Calculations on the first transition state in the aqueous cleavage of the Si-O bond of SiF3-OSi(OH)3 (a cluster model of SiO2) by HF with HCl (3 further explicit waters, etchant at 1 mol/L, its parts already together, associative path; at this point: Si-F forms and H transfer) with B3LYP-D4/C-PCM yield a r(Si–O_leaving) of 1.598 Å, an imaginary-mode frequency νi (magnitude) of 191 1/cm, an internuclear distance of the nascent Si–F bond of 2.252 Å and an angle θ between the incipient bond and the bond to the leaving group (LG) of 83 °.

Calculations on an O atom (bonded to 4 Zn; 2.93 Å from the defect) at interstitial H (charge -1; as H on metal; nearest metals Zn at 1.7 Å, Zn at 1.7 Å, Zn at 2.5 Å, Zn at 2.7 Å and Zn at 2.8 Å) in amorphous ternary oxide containing indium and zinc in a mole ratio of 1 to 3 with r2SCAN (remark: such values missed their lab check; a learned potential made the glass; usually not the lowest form at this charge) yield a ¹⁷O C_Q of -2.48 MHz and a quadrupole asymmetry parameter η of 0.59.

With r²SCAN+rVV10//rev-vdW-DF2, we obtain for MoOBr₄(ads) → MoBr₄(ads) + O(ads) on the Mo(111) surface (remark: the same calculation in rev-vdW-DF2 missed its lab check; only an estimate, as no saddle converged; a reactant or product has no intact minimum) a transition-state energy relative to the gas-phase reactant of -7.89 eV.

With r²SCAN+rVV10//rev-vdW-DF2, we obtain for the reaction SiCH₃* + H* → CH₄* + Si* on Ir(111) (remark: the same calculation in rev-vdW-DF2 missed its lab check) an energy barrier measured from the isolated adsorbed reactants of 2.33 eV.

Calculations on an O atom (bonded to 1 Ga and 2 Zn; 3.77 Å from the defect) at interstitial H (charge -1; as a hydroxyl; nearest metals Zn at 2.4 Å, Zn at 2.4 Å, Zn at 2.6 Å, Zn at 2.6 Å and Zn at 2.7 Å) in amorphous ternary oxide containing gallium and zinc in a mole ratio of 1 to 5 with HSE06 on r²SCAN geometries (remark: such values missed their lab check; a learned potential made the glass; metals trap two of the electrons, and in HSE06 such forms are almost never as stable as charge +1; includes a lasting rearrangement of the glass) yield a ¹⁷O C_Q of 4.86 MHz.

With HSE06 ΔSCF on r²SCAN+rVV10 geometries, we obtain for a C atom (in C2H5O; bonded to 3 H and C) of reacted EtOH (split into C2H5O (on Al) and H (on N)) on bare AlN(101̄0) surface (adsorption density 1.08 nm⁻²) (remark: not checked against measurements; other products may be lower) a core-level C 1s binding-energy shift (relative to C bonded to 3 H and C in gaseous EtOH) of -1.00 eV.

Calculations on gaseous Mg(vinyl)Cl (name: chloro(vinyl)magnesium) with ωB97X-D3(BJ) yield an energy of zero-point vibrations of 1.159 eV, a lowest harmonic wavenumber ν̃_min of 69 1/cm and a highest harmonic frequency of 3170 1/cm.

Calculations on anion dissociation (TaCl₄(OAc)⁻ → TaCl₃(OAc)⁻ + Cl, gas phase) with ωB97M-V//ωB97X-D3(BJ) (remark: not checked against measurements; a ground state's spin is unsure) yield a dissociation energy D_0 of 4.68 eV.